r²SCAN+U run on ordered CaW0.5Mo0.5O3 (C2/m, #12) finished: effective density of states in the valence band at 300 K = 1.8e+20 cm⁻³, separation of the two highest valence bands in the VBM spin channel = 2.92 eV, energy offset to the valence-band maximum of the other spin channel = 0.56 eV
r²SCAN+U run on TlCoGaF6 (C2) finished: E_hull = 27 meV per atom, D_calc = 5.08 g/cm3, ΔEf with SOC = -2.504 eV/atom